When the aqueous oxidation of the In-As bond of In(OH)2(H2O)-AsH2 (a cluster model of InAs) by Cl2 (3 further explicit waters, etchant at 1 mol/L, multistep oxidation) is calculated with PBE0-D3(BJ)/SMD//B3LYP-D4 (remark: this method missed its lab check; the change with temperature is unreliable; the metal has fewer neighbors than in many solids, so may react far more easily than its film; the metal may hold too few waters; ωB97M-V's barriers on metals are below measured ones), the log10 of the Eyring rate constant per bond (s⁻¹) at 80 °C and 1 M etchant is 9.5.
We ran ωB97M-V/C-PCM//B3LYP-D4 on Ti-N bond breaking at the oxidized surface of titanium nitride (modeled by the cluster Ti(OH)3-NHTi(OH)3) by an aqueous Cl⁻ etchant (1 M etchant, 3 more waters treated explicitly, bond from the metal to the incoming group forms first) (remark: this method missed its lab check; the change with temperature is unreliable; a lower path may exist; the metal has fewer neighbors than in many solids, so may react far more easily than its film; the metal may hold too few waters; ωB97M-V's barriers on metals are below measured ones; forms with a further bridge, which can be much lower, were left out) and found that its log10 of the Eyring rate constant per bond (s⁻¹) at 80 °C and 1 M etchant is -4.4.
We ran ωB97M-V/C-PCM//B3LYP-D4 on aqueous-phase Si-N cleavage by HF + AcOH in Si(NH2)3-NH2 (SiN cluster model) (with 3 extra water molecules treated explicitly, 1 mol L⁻¹ preassembled etchant, via an associative pathway) (remark: this method missed its lab check; the change with temperature is unreliable; ωB97M-V's Si-N barriers are far below those from measured etch rates) and found that its log10 of the pseudo-first-order Eyring rate constant per bond in s⁻¹ at 80 °C and 1 mol/L preassociated etchant is 6.4.
When the aqueous cleavage of the Si-O bond of Si(OSiH3)(OH)F-OSiH3 (a cluster model of SiO2) by acid hydrolysis with H3O⁺ (3 further explicit waters, etchant at 1 mol/L, associative path) is calculated with r2SCAN-D4/SMD//B3LYP-D4 (remark: this method missed its lab check; the change with temperature is unreliable; probably too high, as the hydronium must stay beside the bond), the log10 of the Eyring rate constant per bond (s⁻¹) at 80 °C and 1 M etchant is -0.4 and the log10 of the Eyring rate constant per bond (s⁻¹) at 160 °C and 1 M etchant is 0.1.
We ran DLPNO-CCSD(T)/CBS//B3LYP-D4 plus ωB97M-V/SMD solvation on the aqueous cleavage of the B-O bond of [B(OH)3-OSiH3]⁻ (a cluster model of borosilicate glass) by acid hydrolysis with H3O⁺ (3 additional explicit water molecules, 1 M etchant, dissociative pathway) (remark: this method missed its lab check; the change with temperature is unreliable) and found that its log10 of the Eyring rate constant per bond (s⁻¹) at 80 °C and 1 M etchant is 7.6 and its log10 of the Eyring rate constant per bond (s⁻¹) at 160 °C and 1 M etchant is 8.6.
When Si–O bond rupture in Si(OH)2F-OH on reaction with H3PO4 in aqueous medium (3 additional explicit water molecules, 1 M etchant, associative mechanism) is calculated with LC-ωPBE-D3(BJ)/SMD//B3LYP-D4 (remark: this method missed its lab check; the change with temperature is unreliable), the log10 of the Eyring rate constant per bond (s⁻¹) at 80 °C and 1 M etchant is 4.3 and the log10 of the Eyring rate constant per bond (s⁻¹) at 160 °C and 1 M etchant is 4.0.
We ran PBE0-D3(BJ)/SMD//B3LYP-D4 on HF-induced splitting of SiF3-GeH3 (SiGe model cluster) at its Si–Ge bond under aqueous conditions (3 additional explicit water molecules, 1 M etchant, associative mechanism) (remark: this method missed its lab check; the change with temperature is unreliable; a lower path may exist; ωB97M-V's barriers for Ge and SiGe are far above those from measured etch rates) and found that its log10 of the Eyring rate constant per bond (s⁻¹) at 80 °C and 1 M etchant is -2.1.
When the aqueous cleavage of the Si-F bond of SiH3-F by OH⁻ (3 further explicit waters, etchant at 1 mol/L, associative path) is calculated with DLPNO-CCSD(T)/CBS//B3LYP-D4 plus ωB97M-V/SMD solvation (remark: this method missed its lab check; the change with temperature is unreliable; rough, as its top isn't a saddle), the log10 of the Eyring rate constant per bond (s⁻¹) at 80 °C and 1 M etchant is 7.1.
When the aqueous TiF3-OTi(OH)3 + OH⁻ reaction (Ti–O cleavage, TiO2 cluster model) (hydrolytic pathway, 1 M etchant, 3 added explicit waters) is calculated with LC-ωPBE-D3(BJ)/SMD//B3LYP-D4 (remark: this method missed its lab check; the change with temperature is unreliable; the metal has fewer neighbors than in many solids, so may react far more easily than its film; the metal may hold too few waters; ωB97M-V's barriers on metals are below measured ones; forms with a further bridge, which can be much lower, were left out), the log10 of the Eyring rate constant per bond (s⁻¹) at 80 °C and 1 M etchant is 6.3.
We ran PBE0-D3(BJ)/SMD//B3LYP-D4 on the aqueous Ti(OH)3-OTi(OH)3 + HF2⁻ reaction (Ti–O cleavage, TiO2 cluster model) (1 M etchant, 3 more waters treated explicitly, bond from the metal to the incoming group forms first) (remark: this method missed its lab check; the change with temperature is unreliable; the metal has fewer neighbors than in many solids, so may react far more easily than its film; the metal may hold too few waters; ωB97M-V's barriers on metals are below measured ones; forms with a further bridge, which can be much lower, were left out) and found that its log10 of the Eyring rate constant per bond (s⁻¹) at 80 °C and 1 M etchant is 6.2.
When the aqueous cleavage of the Ge-O bond of GeCl3-OGeH3 (a cluster model of GeO2) by OH⁻ (3 further explicit waters, etchant at 1 mol/L, associative path) is calculated with r2SCAN-D4/SMD//B3LYP-D4 (remark: this method missed its lab check; the change with temperature is unreliable), the log10 of the Eyring rate constant per bond (s⁻¹) at 80 °C and 1 M etchant is 4.6.
We ran PBE0-D3(BJ)/SMD//B3LYP-D4 on the aqueous cleavage of the Ti-N bond of Ti(NH2)3-NHTi(NH2)3 (a cluster model of a nitrogen-rich nitride of Ti) by OH⁻ (hydrolytic pathway, 1 M etchant, 3 added explicit waters) (remark: this method missed its lab check; the change with temperature is unreliable; the metal has fewer neighbors than in many solids, so may react far more easily than its film; the metal may hold too few waters; ωB97M-V's barriers on metals are below measured ones; forms with a further bridge, which can be much lower, were left out) and found that its log10 of the Eyring rate constant per bond (s⁻¹) at 80 °C and 1 M etchant is 9.0.
We ran LC-ωPBE-D3(BJ)/SMD//B3LYP-D4 on the aqueous oxidation of the In-P bond of In(OH)2(H2O)-PH2 (a cluster model of InP) by H2O2 (3 further explicit waters, etchant at 1 mol/L, multistep oxidation) (remark: this method missed its lab check; the change with temperature is unreliable; the metal has fewer neighbors than in many solids, so may react far more easily than its film; the metal may hold too few waters; ωB97M-V's barriers on metals are below measured ones) and found that its log10 of the Eyring rate constant per bond (s⁻¹) at 80 °C and 1 M etchant is -8.3.
When the Si-N bond-breaking reaction in wet etching of silicon nitride (modeled as a Si(NH2)3-NH2 cluster) by aqueous OH⁻ with N(CH3)4⁺ (with 3 extra water molecules treated explicitly, 1 mol L⁻¹ preassembled etchant, via an associative pathway) is calculated with PBE0-D3(BJ)/SMD//B3LYP-D4 (remark: this method missed its lab check; the change with temperature is unreliable; ωB97M-V's Si-N barriers are far below those from measured etch rates), the log10 of the pseudo-first-order Eyring rate constant per bond in s⁻¹ at 80 °C and 1 mol/L preassociated etchant is 1.3.
When the reaction Si(OH)2F-OSiH3 + HF + CH3COOH (aq, Si-O cleavage, SiO2 cluster model) (with 3 extra water molecules treated explicitly, 1 mol L⁻¹ preassembled etchant, via an associative pathway) is calculated with r2SCAN-D4/SMD//B3LYP-D4 (remark: this method missed its lab check; the change with temperature is unreliable), the log10 of the pseudo-first-order Eyring rate constant per bond in s⁻¹ at 80 °C and 1 mol/L preassociated etchant is 6.3.
When the hydrolytic cleavage of the Si–H bond in SiH(SiH3)2-H (a cluster representing silicon) in liquid water (no further explicit waters, etchant at 1 mol/L, direct path with no adduct) is calculated with DLPNO-CCSD(T)/CBS//B3LYP-D4 plus ωB97M-V/SMD solvation (remark: this method missed its lab check; the change with temperature is unreliable), the log10 of the Eyring rate constant per bond (s⁻¹) in pure water at 80 °C is -16.4 and the log10 of the Eyring rate constant per bond (s⁻¹) in pure water at 160 °C is -11.8.
We ran r2SCAN-D4/SMD//B3LYP-D4 on the aqueous-phase hydrolysis of the Ge-O linkage by water in the Ge(OH)F2-OGe(OH)3 cluster representing GeO2 (associative route in pure H₂O, 3 explicit waters in addition to the reactants) (remark: this method missed its lab check; the change with temperature is unreliable) and found that its log10 of the Eyring rate constant per bond (s⁻¹) in pure water at 80 °C is 9.0 and its log10 of the Eyring rate constant per bond (s⁻¹) in pure water at 160 °C is 9.3.
When the aqueous cleavage of the Si-N bond of Si(OH)3-NH2 (a cluster model of silicon nitride) by OH⁻ (1 further explicit water, etchant at 1 mol/L, associative path) is calculated with DLPNO-CCSD(T)/CBS//B3LYP-D4 plus ωB97M-V/SMD solvation (remark: this method missed its lab check; the change with temperature is unreliable; with so few waters the separated reactants lie too high, so the etchant seems too reactive; ωB97M-V's Si-N barriers are far below those from measured etch rates), the log10 of the Eyring rate constant per bond (s⁻¹) at 80 °C and 1 M etchant is 5.3.
When the aqueous cleavage of the Si-Si bond of SiH(OH)-SiH2 in the ring SiH(OH)(SiH2)3 (a cluster model of amorphous silicon) by F⁻ (3 additional explicit water molecules, 1 M etchant, associative mechanism) is calculated with ωB97M-V/C-PCM//B3LYP-D4 (remark: this method missed its lab check; the change with temperature is unreliable), the log10 of the Eyring rate constant per bond (s⁻¹) at 80 °C and 1 M etchant is 6.5.
When the aqueous-phase hydrolysis of the Ga-As linkage by water in the Ga(OH)2(H2O)-AsH2 cluster representing GaAs (extra explicit H2O: 6, medium: pure water, reaction: hydrolysis) is calculated with LC-ωPBE-D3(BJ)/SMD//B3LYP-D4 (remark: this method missed its lab check; the change with temperature is unreliable; the metal has fewer neighbors than in many solids, so may react far more easily than its film; the metal may hold too few waters; ωB97M-V's barriers on metals are below measured ones), the log10 of the Eyring rate constant per bond (s⁻¹) in pure water at 80 °C is 3.2 and the log10 of the Eyring rate constant per bond (s⁻¹) in pure water at 160 °C is 3.0.
We ran ωB97M-V/C-PCM//B3LYP-D4 on Ge-H scission by H2O (aq., Ge(SiH3)F2-H cluster for SiGe) (associative route in pure H₂O, 3 explicit waters in addition to the reactants) (remark: this method missed its lab check; the change with temperature is unreliable; ωB97M-V's barriers for Ge and SiGe are far above those from measured etch rates) and found that its log10 of the Eyring rate constant per bond (s⁻¹) in pure water at 80 °C is -6.0 and its log10 of the Eyring rate constant per bond (s⁻¹) in pure water at 160 °C is -3.9.
When the aqueous cleavage of the Si-Si bond of Si(SiH3)F2-SiH3 (a cluster model of silicon) by OH⁻ with N(CH3)4⁺ (3 further explicit waters, etchant at 1 mol/L, its parts already together, associative path) is calculated with LC-ωPBE-D3(BJ)/SMD//B3LYP-D4 (remark: this method missed its lab check; the change with temperature is unreliable), the log10 of the pseudo-first-order Eyring rate constant per bond in s⁻¹ at 80 °C and 1 mol/L preassociated etchant is 4.6.
We ran DLPNO-CCSD(T)/CBS//B3LYP-D4 plus ωB97M-V/SMD solvation on aqueous-phase Si–F scission of Si(OH)2F-F by the OH⁻ ion (3 additional explicit water molecules, 1 M etchant, associative mechanism) (remark: this method missed its lab check; the change with temperature is unreliable) and found that its log10 of the Eyring rate constant per bond (s⁻¹) at 80 °C and 1 M etchant is 4.0.
When Ga(OH)2(H2O)–AsH2 + H3O⁺(aq) (Ga–As acid hydrolysis, GaAs cluster model) (hydrolytic pathway, 1 M etchant, 6 added explicit waters) is calculated with PBE0-D3(BJ)/SMD//B3LYP-D4 (remark: this method missed its lab check; the change with temperature is unreliable; the metal has fewer neighbors than in many solids, so may react far more easily than its film; the metal may hold too few waters; ωB97M-V's barriers on metals are below measured ones), the log10 of the Eyring rate constant per bond (s⁻¹) at 80 °C and 1 M etchant is 2.3 and the log10 of the Eyring rate constant per bond (s⁻¹) at 160 °C and 1 M etchant is 4.1.
We ran LC-ωPBE-D3(BJ)/SMD//B3LYP-D4 on the aqueous cleavage of the Si-O bond of Si(OH)3-OAl(OH)3⁻ (a cluster model of a silicate of Al) by water (helped by H3PO4) (3 additional explicit water molecules, 1 M etchant, associative mechanism) (remark: this method missed its lab check; the change with temperature is unreliable; the metal has fewer neighbors than in many solids, so may react far more easily than its film; the metal may hold too few waters; forms with a further bridge, which can be much lower, were left out) and found that its log10 of the Eyring rate constant per bond (s⁻¹) at 80 °C and 1 M etchant is 0.6 and its log10 of the Eyring rate constant per bond (s⁻¹) at 160 °C and 1 M etchant is 0.7.
When the aqueous cleavage of the Si-H bond of SiHF2-H by HF2⁻ (3 further explicit waters, etchant at 1 mol/L, associative path) is calculated with PBE0-D3(BJ)/SMD//B3LYP-D4 (remark: this method missed its lab check; the change with temperature is unreliable), the log10 of the Eyring rate constant per bond (s⁻¹) at 80 °C and 1 M etchant is 6.5.
We ran r2SCAN-D4/SMD//B3LYP-D4 on the Si–H bond-breaking reaction of Si(OH)2F-H with water in the aqueous phase (associative route in pure H₂O, 3 explicit waters in addition to the reactants) (remark: this method missed its lab check; the change with temperature is unreliable) and found that its log10 of the Eyring rate constant per bond (s⁻¹) in pure water at 80 °C is 2.4 and its log10 of the Eyring rate constant per bond (s⁻¹) in pure water at 160 °C is 2.8.
When the aqueous cleavage of the Si-O bond of Si(OH)3-OSi(OH)3 (a cluster model of SiO2) by water (helped by H3PO4) (3 further explicit waters, etchant at 1 mol/L, associative path) is calculated with ωB97M-V/C-PCM//B3LYP-D4 (remark: this method missed its lab check; the change with temperature is unreliable; a lower path may exist), the log10 of the Eyring rate constant per bond (s⁻¹) at 80 °C and 1 M etchant is -2.7 and the log10 of the Eyring rate constant per bond (s⁻¹) at 160 °C and 1 M etchant is -2.0.
We ran LC-ωPBE-D3(BJ)/SMD//B3LYP-D4 on the aqueous cleavage of the Ge-H bond of GeH(GeH3)2-H (a cluster model of germanium) by HF with acetic acid (3 further explicit waters, etchant at 1 mol/L, its parts already together, direct path with no adduct) (remark: this method missed its lab check; the change with temperature is unreliable; ωB97M-V's barriers for Ge and SiGe are far above those from measured etch rates) and found that its log10 of the pseudo-first-order Eyring rate constant per bond in s⁻¹ at 80 °C and 1 mol/L preassociated etchant is -8.8.
When the reaction in water in which peracetic acid oxidizes the Si–Si bond of SiH2(OH)–SiH3 (a molecular model of silicon) (3 extra explicit H2O, [etchant] = 1 M, multistep oxidation pathway) is calculated with PBE0-D3(BJ)/SMD//B3LYP-D4 (remark: this method missed its lab check; the change with temperature is unreliable), the log10 of the Eyring rate constant per bond (s⁻¹) at 80 °C and 1 M etchant is 0.3.
We ran PBE0-D3(BJ)/SMD//B3LYP-D4 on acidic hydrolysis of [GeF4-F]⁻ at the Ge-F bond by H3O⁺(aq) (3 additional explicit water molecules, 1 M etchant, associative mechanism) (remark: this method missed its lab check; the change with temperature is unreliable) and found that its log10 of the Eyring rate constant per bond (s⁻¹) at 80 °C and 1 M etchant is 2.8 and its log10 of the Eyring rate constant per bond (s⁻¹) at 160 °C and 1 M etchant is 2.8.
We ran LC-ωPBE-D3(BJ)/SMD//B3LYP-D4 on HF-induced splitting of TiF3-OTi(OH)3 (TiO2 model cluster) at its Ti–O bond under aqueous conditions (1 M etchant, 3 more waters treated explicitly, bond from the metal to the incoming group forms first) (remark: this method missed its lab check; the change with temperature is unreliable; rough, as its top isn't a saddle; the metal has fewer neighbors than in many solids, so may react far more easily than its film; the metal may hold too few waters; ωB97M-V's barriers on metals are below measured ones; forms with a further bridge, which can be much lower, were left out) and found that its log10 of the Eyring rate constant per bond (s⁻¹) at 80 °C and 1 M etchant is 6.8.